Task: estimate the r²SCAN+rVV10 result for the (001) surface of Ag2GaTe3 in Cc.
Answer: surface energy 0.36 J/m2

Q: What does r²SCAN give for the (001) surface of K2Ti2O5 in C2/m?
A: The surface energy is 0.37 J/m2.

Q: What does r²SCAN give for the (215) facet of Tl4AgTb5 in P4/mmm?
A: The surface energy is 0.98 J/m2.

Task: estimate the r²SCAN+rVV10 result for the (100) facet of SnHgAg2Te2Se2 in C2 (remark: may be polar).
Answer: surface energy 0.67 J/m2

Q: What does r²SCAN give for the (001) facet of Hg10Pt3Cs4 in I4/mmm?
A: The surface energy is 0.12 J/m2.

Task: estimate the r²SCAN result for the (112) facet of yttrium nickelate (YNiO3) in Pnma.
Answer: surface energy 1.50 J/m2

Q: What does r²SCAN give for the (20-1) facet of Sb3S4Cl in C2/m?
A: The surface energy is 0.06 J/m2.

Task: estimate the r²SCAN result for the (311) facet of Sc2N in Fd-3m.
Answer: surface energy 1.70 J/m2

Task: estimate the r²SCAN result for the (10-10) facet of SrAlBO3F2 in P-62c.
Answer: surface energy 0.87 J/m2

Task: estimate the r²SCAN+U result for the (131) facet of nickel arsenate (Ni3(AsO4)2) in Cmce.
Answer: surface energy 1.18 J/m2

Task: estimate the r²SCAN result for the (102) surface of defect chalcopyrite HgGa2S4 in I-4.
Answer: surface energy 0.51 J/m2

Task: estimate the r²SCAN+rVV10 result for the (110) surface of LiInGe2O6 in C2/c.
Answer: surface energy 1.06 J/m2

Task: estimate the r²SCAN result for the (30-31) facet of Sn4Rh6Ac in P-6m2.
Answer: surface energy 1.47 J/m2

Q: What does r²SCAN give for the (21-31) facet of Ga3Ni4Si in R3 (non-spin-polarized)?
A: The surface energy is 1.53 J/m2.

Q: What does r²SCAN+rVV10 give for the (10-10) facet of scandium monotelluride (ScTe) in P6_3/mmc?
A: The surface energy is 0.74 J/m2.

Task: estimate the r²SCAN result for the (110) surface of Ca2ZrO4 in Pbam.
Answer: surface energy 1.27 J/m2

Q: What does r²SCAN give for the (201) facet of ZnPtGe in Pnma?
A: The surface energy is 0.77 J/m2.

Task: estimate the r²SCAN result for the (110) facet of triiron silicide (Fe3Si) in I-42m.
Answer: surface energy 1.72 J/m2

Q: What does r²SCAN give for the (20-3) surface of AlTi2O5 in C2/m?
A: The surface energy is 0.88 J/m2.

Task: estimate the r²SCAN result for the (001) facet of Ta2LaKO7 in Amm2 (remark: may be polar).
Answer: surface energy 1.12 J/m2

Q: What does r²SCAN give for the (301) surface of VAu4 in I4/m?
A: The surface energy is 1.24 J/m2.

Task: estimate the r²SCAN result for the (0001) facet of ZnRa3O4 in R-3c.
Answer: surface energy 0.49 J/m2

Q: What does r²SCAN give for the (110) facet of ZnCuAgGeTe4 in I-4?
A: The surface energy is 0.37 J/m2.

Q: What does r²SCAN give for the (110) facet of Hg5O4Br2 in Ibam?
A: The surface energy is 0.32 J/m2.